DFT results

| crystal | symmetry | system | method | result |
|---|---|---|---|---|
| Zn5CdS6 | P3m1, #156 | under 0.5 GPa pressure | DFT (PBEsol) | mean electron mass 0.17 electron masses |
| TiHfPb2O6 | P4mm, #99 | - | r2SCANh | calculated smallest direct gap 3.962 eV |